hexagonal FeInO3 (P63/mmc); DFT-r2SCAN; stabilisation energy of spiral magnetic order with respect to the lowest-energy collinear order 4.6 meV per magnetic atom; spin rotation per unit length along the spiral propagation direction 268 ° per nm; spin-spiral period 13 Å; angular deviation δθ from collinearity for the nearest twisted spin pair in the magnetic spiral 89 deg
GeMnZr (Pnma, No. 62); DFT-r2SCAN; stabilisation energy of spiral magnetic order with respect to the lowest-energy collinear order 0.0 meV per magnetic atom; spin rotation per unit length along the spiral propagation direction 0 ° per nm; angular deviation δθ from collinearity for the nearest twisted spin pair in the magnetic spiral 0.00 deg; fraction of the spin-twist energy cost canceled by competing exchange interactions 20 %
CoGaMn (P-3m1, No. 164); DFT-r2SCAN; stabilisation energy of spiral magnetic order with respect to the lowest-energy collinear order 0.0 meV per magnetic atom; spin rotation per unit length along the spiral propagation direction 0 ° per nm; angular deviation δθ from collinearity for the nearest twisted spin pair in the magnetic spiral 0.00 deg; fraction of the spin-twist energy cost canceled by competing exchange interactions 10 %
Fe2WO6 (Aea2); r²SCAN+U; stabilisation energy of spiral magnetic order with respect to the lowest-energy collinear order 10.2 meV per magnetic atom; spin rotation per unit length along the spiral propagation direction 181 ° per nm; spin-spiral period 20 Å; angular deviation δθ from collinearity for the nearest twisted spin pair in the magnetic spiral 79 deg
h-indium manganite (P63cm, No. 185); DFT-r2SCAN; stabilisation energy of spiral magnetic order with respect to the lowest-energy collinear order 0.0 meV per magnetic atom; spin rotation per unit length along the spiral propagation direction 0 ° per nm; angular deviation δθ from collinearity for the nearest twisted spin pair in the magnetic spiral 0.00 deg
Sr2MnO3 (Pmn21); DFT-r2SCAN; stabilisation energy of spiral magnetic order with respect to the lowest-energy collinear order 8.2 meV per magnetic atom; spin-spiral period 10 Å; angular deviation δθ from collinearity for the nearest twisted spin pair in the magnetic spiral 68 deg; spin rotation per unit length along the spiral propagation direction 369 ° per nm
MgHg2CoTe4 (I-42m); r²SCAN+rVV10; stabilisation energy of spiral magnetic order with respect to the lowest-energy collinear order 1.1 meV per magnetic atom; spin rotation per unit length along the spiral propagation direction 194 ° per nm; spin-spiral period 19 Å
AlCo2Ge2Mn (P-3m1, No. 164); DFT-r2SCAN; stabilisation energy of spiral magnetic order with respect to the lowest-energy collinear order 0.0 meV per magnetic atom; spin rotation per unit length along the spiral propagation direction 0 ° per nm; angular deviation δθ from collinearity for the nearest twisted spin pair in the magnetic spiral 0.00 deg; fraction of the spin-twist energy cost canceled by competing exchange interactions 60 %
CF5MnO3Sr2 (P21/c, No. 14); r²SCAN+U; stabilisation energy of spiral magnetic order with respect to the lowest-energy collinear order 0.0 meV per magnetic atom; angular deviation δθ from collinearity for the nearest twisted spin pair in the magnetic spiral 0.00 deg; spin rotation per unit length along the spiral propagation direction 0 ° per nm
Ba7Ir6O19 (C2/m, No. 12); DFT-r2SCAN; stabilisation energy of spiral magnetic order with respect to the lowest-energy collinear order 0.0 meV per magnetic atom; fraction of the spin-twist energy cost canceled by competing exchange interactions 170 %; angular deviation δθ from collinearity for the nearest twisted spin pair in the magnetic spiral 0.00 deg; spin rotation per unit length along the spiral propagation direction 0 ° per nm
Al3Fe2Rh (C2/m, No. 12); DFT-r2SCAN; stabilisation energy of spiral magnetic order with respect to the lowest-energy collinear order 0.0 meV per magnetic atom; spin rotation per unit length along the spiral propagation direction 0 ° per nm; angular deviation δθ from collinearity for the nearest twisted spin pair in the magnetic spiral 0.00 deg
KSrLaTi2ReO9 (P3m1); r²SCAN+U; stabilisation energy of spiral magnetic order with respect to the lowest-energy collinear order 11.2 meV per magnetic atom; spin rotation per unit length along the spiral propagation direction 431 ° per nm; spin-spiral period 8 Å; angular deviation δθ from collinearity for the nearest twisted spin pair in the magnetic spiral 60 deg
Ba2LaWO6 (P21/c); r²SCAN+U; stabilisation energy of spiral magnetic order with respect to the lowest-energy collinear order 0.0 meV per magnetic atom; angular deviation δθ from collinearity for the nearest twisted spin pair in the magnetic spiral 0.00 deg; spin rotation per unit length along the spiral propagation direction 0 ° per nm
KBa2Mn2As3 (Cmcm); DFT-r2SCAN; stabilisation energy of spiral magnetic order with respect to the lowest-energy collinear order 0.0 meV per magnetic atom; spin rotation per unit length along the spiral propagation direction 0 ° per nm; angular deviation δθ from collinearity for the nearest twisted spin pair in the magnetic spiral 0.00 deg
Al2CoMn (I4/mmm, No. 139); DFT-r2SCAN; stabilisation energy of spiral magnetic order with respect to the lowest-energy collinear order 0.0 meV per magnetic atom; spin rotation per unit length along the spiral propagation direction 0 ° per nm; angular deviation δθ from collinearity for the nearest twisted spin pair in the magnetic spiral 0.00 deg; fraction of the spin-twist energy cost canceled by competing exchange interactions 50 %
NFO (Imma, No. 74); r²SCAN+U; stabilisation energy of spiral magnetic order with respect to the lowest-energy collinear order 4.9 meV per magnetic atom; spin rotation per unit length along the spiral propagation direction 170 ° per nm; spin-spiral period 21 Å
Mg2O3V (Cm, No. 8); r²SCAN+U; stabilisation energy of spiral magnetic order with respect to the lowest-energy collinear order 8.2 meV per magnetic atom; angular deviation δθ from collinearity for the nearest twisted spin pair in the magnetic spiral 79 deg
Ba2IrO6Zn (R-3m, No. 166); DFT-r2SCAN; stabilisation energy of spiral magnetic order with respect to the lowest-energy collinear order 2.2 meV per magnetic atom; spin rotation per unit length along the spiral propagation direction 221 ° per nm; spin-spiral period 16 Å; angular deviation δθ from collinearity for the nearest twisted spin pair in the magnetic spiral 64 deg
O3TiV (R-3, No. 148); r²SCAN+U; stabilisation energy of spiral magnetic order with respect to the lowest-energy collinear order 0.0 meV per magnetic atom; spin rotation per unit length along the spiral propagation direction 0 ° per nm; angular deviation δθ from collinearity for the nearest twisted spin pair in the magnetic spiral 0.00 deg; fraction of the spin-twist energy cost canceled by competing exchange interactions 0.00 %
CoHfO3 (P63cm, No. 185); r²SCAN+U; stabilisation energy of spiral magnetic order with respect to the lowest-energy collinear order 0.0 meV per magnetic atom; spin rotation per unit length along the spiral propagation direction 0 ° per nm; angular deviation δθ from collinearity for the nearest twisted spin pair in the magnetic spiral 0.00 deg
Co5Al6 (Immm); DFT-r2SCAN; stabilisation energy of spiral magnetic order with respect to the lowest-energy collinear order 0.0 meV per magnetic atom; angular deviation δθ from collinearity for the nearest twisted spin pair in the magnetic spiral 0.00 deg; spin rotation per unit length along the spiral propagation direction 0 ° per nm
Co21Ga2B6 (Fm-3m); DFT-r2SCAN; stabilisation energy of spiral magnetic order with respect to the lowest-energy collinear order 0.0 meV per magnetic atom; angular deviation δθ from collinearity for the nearest twisted spin pair in the magnetic spiral 0.00 deg; spin rotation per unit length along the spiral propagation direction 0 ° per nm
AlCuMn2 (Fm-3m, No. 225); DFT-r2SCAN; stabilisation energy of spiral magnetic order with respect to the lowest-energy collinear order 12.9 meV per magnetic atom; spin rotation per unit length along the spiral propagation direction 234 ° per nm; spin-spiral period 15 Å; angular deviation δθ from collinearity for the nearest twisted spin pair in the magnetic spiral 57 deg
Gd4PdO7 (C2/m); DFT-r2SCAN; stabilisation energy of spiral magnetic order with respect to the lowest-energy collinear order 0.0 meV per magnetic atom; spin rotation per unit length along the spiral propagation direction 0 ° per nm; angular deviation δθ from collinearity for the nearest twisted spin pair in the magnetic spiral 0.00 deg